C14H12S6 in C2/c by r2SCAN+rVV10 => elastic stiffness constant C44 1.9 GPa, elastic stiffness constant C55 13.3 GPa, elastic stiffness constant C66 3.7 GPa, elastic stiffness constant C15 -3.5 GPa, elastic stiffness constant C25 -2.0 GPa, elastic stiffness constant C35 3.5 GPa
BaW2TeO9 in P21 by DFT-r2SCAN => elastic stiffness constant C46 -2.9 GPa
ZrTi2Ni2Pd2As4 in Pm by DFT-r2SCAN => elastic stiffness constant C46 -1.8 GPa
inverse spinel NFO in Imma by r2SCAN+U => elastic stiffness constant C44 85.3 GPa, elastic stiffness constant C55 90.3 GPa, elastic stiffness constant C66 60.6 GPa